amorphous 1:1:2 indium-gallium-zinc oxide, O atom (bonded to 2 In, 1 Ga and 1 Zn; 3.41 Å from the defect) at interstitial H (charge -1; as a hydroxyl; nearest metals Zn at 2.4 Å, Zn at 2.5 Å, Zn at 2.6 Å, Zn at 2.7 Å and In at 2.8 Å); HSE06 on r²SCAN geometries (remark: such values missed their lab check; a learned potential made the glass; it may ionize in a larger cell; metals trap two of the electrons, and in HSE06 such forms are almost never as stable as charge +1); NQCC C_Q for ¹⁷O 3.72 MHz
amorphous 1:2:1 indium-gallium-zinc oxide, In atom (bonded to 6 O; 3.18 Å from the defect) at an O vacancy with one H 3.9 Å away (charge -1; as H on metal; the missing O was bonded to 1 In, 2 Ga and 1 Zn; the metals nearest to the vacant site are Ga at 1.8 Å, In at 2.0 Å, In at 2.2 Å, Zn at 2.5 Å and In at 3.2 Å); LAK on r²SCAN geometries (remark: such values missed their lab check, which had only other elements; a learned potential made the glass; the structure isn't a minimum in HSE06; metals trap two of the electrons, and in HSE06 such forms are almost never as stable as charge +1); ¹¹⁵In NQCC (C_Q) -262 MHz
Fe(s) [Im-3m], etch reaction Fe(s) + 2 HCl(g) + 2 PMe3(g) → FeCl2(PMe3)2(g) + H2(g); rev-vdW-DF2//r²SCAN+rVV10 (remark: only r2SCAN+rVV10 has a lab check's verdict); overall reaction energy per removed atom -1.59 eV
γ-InSe (R3m) with Cl on 3.12% of the Se sites (5.3×10²⁰ cm⁻³), bulk layered crystal, periodic array of neutral dopants, site beside 3 In (in its layer's upper half, along z), at the undoped r2SCAN+rVV10 lattice, no spin-orbit coupling; HSE06 on r²SCAN+rVV10 geometries (remark: this method missed its lab check; the sampled k-points may miss some valleys); electron optical effective mass 0.345 mₑ; unscreened plasma frequency 1.46 eV
the aqueous cleavage of the Nb-O bond of NbO(OH)2-ONbO(OH)2 (a cluster model of Nb2O5) by HCl, 3 further explicit waters, etchant at 1 mol/L, its parts already together, a path on which the metal first binds the new group; ωB97M-V/SMD//B3LYP-D4 (remark: this method missed its lab check; the metal has fewer neighbors than in many solids, so may react far more easily than its film; the metal may hold too few waters; ωB97M-V's barriers on metals are below measured ones; forms with a further bridge, which can be much lower, were left out); gas-phase electronic contribution to ΔG‡ at 25 °C 8.4 kJ mol⁻¹; ΔΔG‡_solv (continuum model, 25 °C) 35.2 kJ mol⁻¹; zero-point correction to the Gibbs free energy barrier at 25 °C -8.6 kJ mol⁻¹; thermal enthalpy correction to ΔG‡ (excluding ZPE) at 25 °C -3.1 kJ mol⁻¹; −TΔS‡ at 25 °C 5.6 kJ mol⁻¹
gaseous YFCl2, name: dichlorofluoroyttrium; binary-encounter-Bethe (BEB) theory on G0W0 levels//ωB97X-D3(BJ) (remark: not checked against measurements); σ_ion (total, electron impact, 100 eV) 11.8 Å²; σ_ion (total, electron impact, 200 eV) 9.41 Å²; σ_ion (total, electron impact, 500 eV) 5.57 Å²; σ_ion (total, electron impact, 1000 eV) 3.38 Å²
the aqueous equilibrium [Ga(H2O)6]³⁺ + C6H18N4 ⇌ [Ga(C6H19N4)(OH)(H2O)2]³⁺ + 3 H2O, ligand, in any protonation state: triethylenetetramine; ωB97M-V/C-PCM//B3LYP-D4 with no outer waters (remark: the same calculation in ωB97M-V/SMD missed its lab check); log10 of the complex formation constant at 25 °C 45.1
aluminum monophosphide [F-43m], pure shear stress on the (111) plane in the [-1-12] direction; r2SCAN; bond distance r_Al–P (bond with the largest elongation, shear strain 0%) 2.370 Å; bond distance r_Al–P (bond with the largest elongation, shear strain 1.4%) 2.370 Å; bond distance r_Al–P (bond with the largest elongation, shear strain 3.5%) 2.371 Å; bond distance r_Al–P (bond with the largest elongation, shear strain 7%) 2.375 Å; bond distance r_Al–P (bond with the largest elongation, shear strain 10.5%) 2.381 Å; bond distance r_Al–P (bond with the largest elongation, shear strain 14%) 2.389 Å
diffusion of the pair of substitutional Si and a vacancy on Al sites in bulk Al3Sc; r2SCAN (remark: this method missed its lab check); migration energy 1.17 eV
GaSb (F-43m) with Ge replacing 1.56% of the Sb atoms (2.7×10²⁰ cm⁻³), periodic dopant array, charge state q = 0, cell fixed to the undoped r2SCAN+rVV10 lattice, no SOC; TASK on r²SCAN geometries (remark: the same calculation in HSE06 missed its lab check); shift of the absorption onset to higher energy on adding as many holes to the rigid bands of the undoped host 0.322 eV; optical effective mass m*_opt (undoped host, rigid bands, same hole concentration) 0.293 mₑ; unscreened plasmon energy of the undoped host at matched hole density in the rigid-band approximation (RBA) 1.14 eV
a-Ga-Zn-O (cation ratio Ga:Zn = 1:1), O atom (bonded to 2 Ga and 2 Zn; 2.70 Å from the defect) at an O vacancy holding one H (charge -1; as H on metal; the missing O was bonded to 2 Ga and 1 Zn; nearest metals Ga at 1.2 Å, Ga at 1.8 Å, Zn at 2.1 Å, Ga at 3.4 Å and Ga at 3.7 Å); r2SCAN (remark: not checked against measurements; a learned potential made the glass; metals trap two of the electrons; without the cell's charged background, about 0.2 eV higher per unit of positive charge; with the core hole its sign may differ); O 1s binding energy shift in the initial-state approximation, relative to the O mean in the pristine film 0.27 eV; change in the atom's initial-state O 1s binding energy on introducing the defect 0.23 eV
Mn on the Ni site at the coincidence interface between NiAl(110) and Si-terminated 3C-SiC(111), site of lowest segregation energy, one solute atom per 1.16 nm², near-coincidence match of 10:14 surface cells, in-plane rotation 10.9°, misfit accommodated by straining SiC 1.4% and -0.6%; r2SCAN (remark: an idealized interface, with no sites tried inside the SiC); nearest C neighbor distance of the Mn solute 2.39 Å; nearest Al neighbor distance of the Mn solute 2.56 Å; nearest Si neighbor distance of the Mn solute 2.58 Å; nearest Ni neighbor distance of the Mn solute 2.81 Å; Mn solute charge from Bader analysis -0.08 e; Hirshfeld magnetic moment on the Mn solute atom 3.12 Bohr magnetons
palladium [Fm-3m], one iodine atom captured by a single vacancy, equilibrated vacancies, P_HI = P_H2 = 1 bar, provided no compound phase forms; r²SCAN+rVV10 on rescaled r²SCAN geometries (remark: not checked against measurements; run without spin, though r2SCAN would give the crystal moments); log10 of the equilibrium concentration of dissolved I in atoms per host atom at 100 °C -10.3; log10 of the equilibrium concentration of dissolved I in atoms per host atom at 400 °C -7.8; log10 of the equilibrium concentration of dissolved I in atoms per host atom at 800 °C -6.5
amorphous Al2O3 film with TiN(001) top and bottom electrodes and 5.2 × 10¹⁴ cm⁻² of extra oxygen, N atom (bonded to 6 Ti at 2.10 to 2.17 Å; 3.0 Å from the defect's centre; 2.1 Å into the electrode from the electrode's outer plane) at O on N's site (4.3 Å into the electrode from the electrode's outer plane) in a stack; PBEsol ΔSCF on r²SCAN geometries (remark: atoms' shifts narrowly missed their lab check; one small model of the interface; the stack has a lower, rebuilt form); N 1s BE (vs. EF, calibrated to one measured line) 397.40 eV; ΔBE of N 1s (reference: mean line inside the electrode, defect absent) -0.10 eV; ΔE_init(N 1s) relative to the mean binding energy inside the electrode of the defect-free cell -0.08 eV; total minus initial-state N 1s core-level shift, both measured from the mean line inside the electrode in the defect-free model -0.02 eV
SiHCl3 + In(CH3)3 → SiHCl2CH3 + In(CH3)2Cl (gas-phase ligand exchange); transition-state theory with Eckart tunneling on ωB97M-V//ωB97X-D3(BJ) (remark: not checked against measurements); decadic logarithm of the fraction of reactive collisions in the infinite-pressure limit at 100 °C -17.4; decadic logarithm of the fraction of reactive collisions in the infinite-pressure limit at 200 °C -15.1; decadic logarithm of the fraction of reactive collisions in the infinite-pressure limit at 300 °C -13.5; decadic logarithm of the fraction of reactive collisions in the infinite-pressure limit at 400 °C -12.4
amorphous In-Zn oxide (In:Zn = 5:1), O atom (bonded to 2 In and 1 Zn at 1.93 to 2.11 Å), defect-free, quenched sample 3; HSE06 on r²SCAN geometries (remark: such values missed their lab check; a learned potential made the glass); NQCC C_Q for ¹⁷O 3.90 MHz
pristine GaN(10-10), Cl atom (bonded to Ga of the surface) of reacted AlCl3 (split into AlCl2 (on Ga and N) and Cl (on Ga)), θ = 1.01 nm⁻²; r²SCAN on r²SCAN+rVV10 geometries (remark: other products may be lower); net Bader charge of the chlorine atom in the ground state -0.63 e; Bader charge on core-ionised Cl, counting the hole's positive charge 0.07 e; screening electrons gained by the adsorbate with the core hole (Bader count, which overstates charge transfer) 0.27
Co on Pd's site in free-standing monolayer PdS2 (pentagonal); r²SCAN+rVV10 (remark: not checked against measurements); formation energy when neutral (from hcp Co and fcc Pd) 0.32 eV
diamond-cubic germanium, I_{Ge} center, charge state +1; PBEsol (remark: rough, as its electronic state depends on the k-points); iodine–germanium distance for the 4 closest germanium neighbors 2.86 Å
zincblende ZnO with 8.33% of the anion sites occupied by Se, no applied stress or strain, modeled with a Zn48O44Se4 cell; r²SCAN+rVV10 (remark: not checked against measurements); energy relative to the wurtzite-type (B4) structure 20.5 meV per formula unit
β-Si3N4(0001) with 6.0 NH2 and 6.0 NH per nm², reaction N-SiH2(NEt2)* + NH2 → N-SiH2(NH2)* + NEt2 (ligand's substitution by a radical; following N-H* + SiH2(NEt2)2 → N-SiH2(NEt2)* + HNEt2; the grafted Si is bonded to one NH of the surface), 1.50 nm² cell; HSE06-D3(BJ)//r²SCAN+rVV10 with a CCSD(T) cluster correction (remark: not checked against measurements; the surface has already gained unpaired spins); precursor-state adsorption energy before reaction (negative = bound) -0.21 eV
MeSH adsorbed on bare monoclinic ZrO2(-111), coverage 0.75 per nm², reacted: split into CH3S (on Zr) and H (on O), 1 S-H bond opened; HSE06-D3//r²SCAN+rVV10 (remark: not checked against measurements; other products may be lower); reactive chemisorption energy, gas-phase reference (negative = exothermic) -1.73 eV
amorphous In2O3, O atom (neighbours In at 2.04 Å (which has 5 O), In at 2.06 Å (6 O), In at 2.07 Å (5 O); 2.57 Å from the defect) at an O vacancy holding one H (charge +1; as H on metal; the missing O was bonded to 4 In; nearest metals In at 2.1 Å, In at 2.1 Å, In at 2.4 Å, In at 2.5 Å and In at 3.5 Å); LAK ΔSCF on r²SCAN geometries (remark: not checked against measurements; a learned potential made the glass; without the cell's charged background, about 0.2 eV higher per unit of positive charge); O 1s XPS binding energy shift vs. the mean over O atoms in the defect-free film 0.03 eV
Si [Fd-3m], Ti on Si's site at the 90° Shockley partial, Burgers vector 1/6⟨112⟩, line along ⟨110⟩, glide plane (111), core structure: glide set, with the single-period reconstruction, one defect per 15.4 Å of line; r2SCAN (remark: this method missed its lab check; the clean core has a lower form, which was corrected for); defect–dislocation interaction energy at defect charge q = 0, with attraction counted as positive 1.45 eV; defect–dislocation interaction energy at defect charge q = -1, with attraction counted as positive 1.61 eV
HCOOH(ads) → COOH(ads) + H(ads) on Mo(321) at a CO precoverage of 9.0 nm⁻², slab area 1.11 × 10⁻¹⁴ cm² per cell; harmonic transition-state theory on optB88-vdW//rev-vdW-DF2 (remark: the same calculation in rev-vdW-DF2 missed its lab check on clean surfaces' barriers; the surface itself rearranges; the layer has a lower arrangement that the search missed; the layer rearranges into a higher form than its reference, and a lower one may exist; the search may have missed a lower arrangement of the layer); 200 °C forward rate constant, log10(k/s⁻¹) 7.8; 300 °C forward rate constant, log10(k/s⁻¹) 8.6; 400 °C forward rate constant, log10(k/s⁻¹) 9.2
the reaction SiHCl3* → SiCl3* + H* on Si-terminated tetragonal WSi2(112) precovered with 14.5 Si per nm², 1.24 nm² cell; r²SCAN+rVV10//rev-vdW-DF2 (remark: the same calculation in rev-vdW-DF2 missed its lab check on clean surfaces' barriers; the surface itself rearranges; the search may have missed a lower arrangement of the layer); activation barrier for the back reaction starting from separately adsorbed products 2.08 eV
monolayer MoS2 with an adsorbed Re_3 cluster; r²SCAN+rVV10 (remark: this method missed its lab check; reactions weren't searched for, so a lower one may exist); relative energy of the surface-bond-cleaving geometry versus the lowest-lying intact geometry -1.51 eV
interstitial hydrogen in amorphous indium hafnium zinc oxide (In:Hf:Zn = 3:1:2), structure 3, 145 atoms per cell; HSE06 (relaxed in HSE06) (remark: a learned potential made the glass; the activation energy is too high, to judge by measurements on In-Ga-Zn oxides); long-range Em from the lowest-energy site in the +1 charge state 1.26 eV
N2O* → N2* + O* on Ir(111) precovered with 7.8 Cl/nm², slab area 1.03 × 10⁻¹⁴ cm² per cell; optB88-vdW//rev-vdW-DF2 (remark: not checked against measurements; the layer rearranges into a higher form than its reference, and a lower one may exist; the search may have missed a lower arrangement of the layer); ΔrE for separately adsorbed species -1.48 eV
amorphous 2:2:1 indium-gallium-zinc oxide, In atom (bonded to 5 O; 2.80 Å from the defect) at interstitial H (charge -1; as a hydroxyl; nearest metals In at 2.6 Å, Ga at 2.7 Å, In at 2.8 Å, Ga at 2.8 Å and In at 2.8 Å); LAK on r²SCAN geometries (remark: such values missed their lab check, which had only other elements; a learned potential made the glass; metals trap two of the electrons, and in HSE06 such forms are almost never as stable as charge +1; includes a lasting rearrangement of the glass); ¹¹⁵In NQCC (C_Q) 176 MHz
cleavage of Al(CH3)ClI* into Al(CH3)I* and Cl* on the Al/Cu-terminated (101) surface of θ-phase CuAl2; harmonic transition-state theory on r²SCAN+rVV10//rev-vdW-DF2 (remark: the same calculation in rev-vdW-DF2 missed its lab check on barriers); 200 °C forward rate constant, log10(k/s⁻¹) 12.1; 300 °C forward rate constant, log10(k/s⁻¹) 12.2; 400 °C forward rate constant, log10(k/s⁻¹) 12.3; base-10 logarithm of the per-site reverse rate constant in s⁻¹ at 300 °C and unit coverages 11.8; log₁₀ of the surface reaction probability per collision from the gas phase at 300 °C 0.0
anatase TiO2 with 2 La for Ti and 1 W for Ti in 16 formula units, lowest arrangement found, stress-free, space group P1, the ideal anatase cell's axes a ≤ b; LDA (remark: the same calculation in r2SCAN+rVV10 missed its lab check; the cell is polar, so this may be a frozen ferroelectric's response); soft TO mode frequency for E ∥ a 254 cm^-1; soft-mode frequency ωs in the b direction 246 cm^-1; soft phonon frequency for polarization along c 260 cm^-1; fraction of the a-axis ionic permittivity due to the soft mode 0.13; fractional soft-mode contribution to ε_ion along b 0.35; fraction of the c-axis ionic permittivity due to the soft mode 0.10